Simulation summary

Calculations on Ca2PdSn (P4/mmm) with DFT (PBEsol) yield a Hill shear modulus of 25.15 GPa, a modulus of elasticity (Hill average) of 64.59 GPa, an elastic constant C11 of 74.97 GPa, an elastic constant C12 of 31.58 GPa, an elastic constant C13 of 39.18 GPa and an elastic constant C33 of 79.99 GPa.

With PET-OMAD-S (machine-learned potential), we obtain for Sc2C (R-3m) a Hill shear modulus of 30.00 GPa, a modulus of elasticity (Hill average) of 78.49 GPa, an elastic constant C11 of 164.1 GPa, an elastic constant C12 of 47.90 GPa, an elastic constant C13 of 26.25 GPa and an elastic constant C33 of 105.4 GPa.